First-principles data

## WPd3 (space group No. 139)
r2SCAN results
density of states within about 0.4 eV of the Fermi level: 0.610 states/eV per atom

## PdPt2NiGe2 (space group No. 156), (11-20) surface plane, thickness t = 4.0 Å
HSE06 results
work function: 4.85 eV

## TiTaC (space group No. 156), (11-20) surface plane, thickness t = 4.6 Å
r2SCAN results
theoretical band gap: 0.00 eV

## Ba3Mg2Al7 (space group No. 12), neutral hydrogen interstitial, supercell of 36 atoms
r2SCAN results
density of states within about 0.4 eV of the Fermi level: 0.407 states/eV per atom

## B2 cobalt monoaluminide, arsenic atom occupying an aluminum lattice site, 25% As substitution
r2SCAN results
lattice constant a: 2.842 Å
mean distance from the doped site to its 8 nearest neighbours: 2.462 Å
change in volume per atom: 2.271 %

## LaCo4Si (space group No. 65)
PBEsol results
reflectance at 589 nm: 61.78 %
refractive index at 589 nm: 2.768
extinction coefficient at 589 nm: 3.843
refractive index at 193 nm: 1.528
extinction coefficient at 193 nm: 2.020

## ordered FeGe0.5Si0.5 (space group No. 123)
LDA results
theoretical band gap: 0.00 eV

## V2MoAu (space group No. 129), (101) surface plane, thickness t = 9.0 Å
BEEF-vdW results
remark: doubtful: it includes the strain energy of another functional's geometry
surface energy: 2.32 J/m2

## HfTi4N (space group No. 2), neutral titanium vacancy (13-fold site), pure-element reservoirs, 36-atom supercell
SevenNet-l3i5 (machine-learned potential) results
formation energy: 2.03 eV

## NbTi5C6 (space group P2/m)
r2SCAN results
density of states within about 0.4 eV of the Fermi level: 0.198 states/eV per atom

## Mg3Cd2HgS6 (space group No. 8), gold atom occupying a cadmium lattice site (site 2 of 2), on 1 of 6 sublattice sites
TASK results
net spin moment of the cell: 1 μB
largest spin moment on one atom: 0.291 μB

## CsCo2Se2 (space group No. 139), bromine atom occupying a selenium lattice site, on 1 of 10 sublattice sites
r2SCAN results
density of states within about 0.4 eV of the Fermi level: 0.235 states/eV per atom
spin polarisation near the Fermi level: -85.76 %
net spin moment of the cell: 24 μB
largest spin moment on one atom: 2.214 μB

## Sc5Rh2Au (space group No. 69), neutral gold vacancy, supercell of 32 atoms
r2SCAN-L results
density of states within about 0.4 eV of the Fermi level: 0.971 states/eV per atom

## dicobalt germanide, (100) thin film, approximately 7 Å thick
HISS results
remark: doubtful: the run may have ended in a false, metastable or unconverged electronic or spin state
work function: 4.59 eV

## Y2ScAlN4 (space group No. 12), strontium atom occupying an yttrium lattice site, on 1 of 8 sublattice sites
r2SCAN results
lattice constant a: 10.80 Å
lattice constant b: 3.235 Å
lattice constant c: 5.835 Å
mean distance from the doped site to its 6 nearest neighbours: 2.527 Å
change in volume per atom: 2.831 %

## Au3CuIn (space group No. 59), (100) surface plane, thickness t = 8.3 Å
HISS results
remark: doubtful: it includes the strain energy of another functional's geometry
surface energy: 0.85 J/m2

## HoMn2Si2 (space group No. 139), germanium atom occupying a silicon lattice site, 25% Ge substitution
PBEsol+SOC results
density of states within about 0.4 eV of the Fermi level: 1.334 states/eV per atom
net spin moment of the cell: 14.29 μB
largest spin moment on one atom: 3.484 μB
largest orbital moment on one atom, in size: 3.553 μB

## LiCoPO4 (space group C2/c), neutral Li-on-P antisite, 42-atom cell, from the pure elements
r2SCAN+rVV10 results
formation energy: 5.89 eV

## CaYB2O6 (space group No. 148), carbon atom occupying a boron lattice site, on 1 of 8 sublattice sites
PET-OMat-S (machine-learned potential) results
substitution energy: 0.69 eV

## NbFeIrAl (space group F-43m)
PBEsol results
lowest optical phonon at the zone centre (negative if imaginary): 175.1 cm⁻¹

## Mo2Cr (space group No. 164), (0001) surface plane, thickness t = 7.9 Å
LDA results
density of states within about 0.2 eV of the Fermi level: 0.976 states/eV per atom

## Na2MgIrO4 (space group No. 10), chlorine atom occupying an oxygen lattice site (6-fold site), on 1 of 16 sublattice sites
PBEsol results
density of states within about 0.4 eV of the Fermi level: 0.421 states/eV per atom
spin polarisation near the Fermi level: -14.03 %
net spin moment of the cell: 1.449 μB
largest spin moment on one atom: 0.301 μB

## TiNb3CN3 (space group No. 160), (11-20) surface plane, thickness t = 7.7 Å
PBEsol results
work function: 3.67 eV

## iron pernitride (space group No. 58), zinc atom occupying an iron lattice site, on 1 of 8 sublattice sites
PBEsol results
substitution energy: 1.44 eV

## PdNi2P (space group No. 63), (001) surface plane, thickness t = 9.7 Å
r2SCAN results
density of states within about 0.2 eV of the Fermi level: 0.548 states/eV per atom

## Si4C (space group No. 12), neutral carbon vacancy, supercell of 30 atoms
GFN1-xTB (tight binding) results
density of states within about 0.4 eV of the Fermi level: 0.177 states/eV per atom

## diiron silicide (space group No. 164), chromium atom occupying an iron lattice site (next to 3 Fe and 5 Si), on 1 of 24 sublattice sites
r2SCAN results
remark: doubtful: it includes the strain energy of another functional's geometry
substitution energy: 0.45 eV

## Cs4In2SeCl9 (space group No. 139), intermediate pair configuration
HSE06 results
remark: doubtful: it includes the strain energy of another functional's geometry
interaction energy of the pair (negative for attraction): -0.217 eV

## TaMoRh3Co3 (space group No. 187), neutral rhodium antisite on the cobalt site, supercell of 24 atoms
PBEsol results
mean outward shift of the defect site's first shell of neighbours: 0.029 Å
largest shift of a host atom: 0.048 Å

## Mg2PdAu6 (space group C2/m), (010) surface, 7.9 Å film
LDA results
work function: 4.79 eV

## Zn2In3, (100) thin film, t ≈ 11 Å, outermost In atoms replaced with Ga
EV93 results
work function: 3.75 eV

## Ti2WPd3Ge3 (space group No. 38), neutral palladium vacancy (site 1 of 2), supercell of 36 atoms
r2SCAN+SOC results
density of states within about 0.4 eV of the Fermi level: 0.689 states/eV per atom